Computed values

an O vacancy with added 2 F near the interface of amorphous HfO2 on amorphous Al2O3, 0.1 Å into the amorphous Al2O3 from interface 1; TASK (remark: one site in one model; a metastable level in HSE06; includes a wider rearrangement of the stack; involves a charge at which the stack's own anions bond to each other; its depth differs with its charge; the same calculation in HSE06 missed its lab check); +2/+1 trap level above the valence band edge of amorphous HfO2: 0.49 eV
Ge substituting for Hf near the a-HfO2/a-SiO2 interface, layer: amorphous HfO2, distance from interface 2: 0.1 Å, bonded atoms: 7 O; r²SCAN (remark: one site in one model; one charge is only metastable; the glass itself may hold the carrier; not converged with the cell's size; the same calculation in HSE06 missed its lab check); +1/0 trap level above the valence band edge of amorphous HfO2: -0.75 eV